Calculated properties

formula; symmetry; case; theory; result
VSe2; R3m; at 4 GPa; HSE06+D3(BJ); net magnetic moment μ 0.33 μB/atom
CsRbK2Cd4As4; C2/m; +1.2% uniaxial strain along [001]; r2SCAN; mean atomic volume 32.0 Å^3/atom
NiCo3; Pm-3m, No. 221; external pressure of 6 GPa; r2SCAN; calculated energy gap 0.00 eV
Ba2AgAuO4; C2/m; -; vdW-DF; calculated direct gap Eg,dir 1.002 eV
AlGaN2; Pmmn, No. 59; external pressure of 4 GPa; PBEsol; "lowest q = 0 optical phonon frequency ν_opt (minus sign if imaginary) 157.8 cm⁻¹; direction-averaged lattice contribution to the thermal conductivity at 300 K 20.71 W m-1 K-1; average κL at 300 K (isotopically pure) 20.84 W m-1 K-1"
Co2NiGeSi2; P4mm, No. 99; -; PBEsol; "density of states within about 0.2 eV of the Fermi energy 0.670 states/eV per atom; spin polarization near the Fermi level -9.49 %; C11 230.6 GPa; C12 215.9 GPa; C13 150.0 GPa; C33 231.1 GPa"
GaAl3Sb3As; Pmm2; -1.5% biaxial strain in the (100) plane; PBE0-1/3; calculated energy gap 2.28 eV
B4P2AsSb; R3m, No. 160; -; mTASK; calculated energy gap 0.64 eV